DFT results

At the GGA-PBEsol level, the Pd₅In₂Ge(100) surface in Pbam, orthorhombic (thickness t = 8.4 Å) shows a work function Φ of 4.56 eV.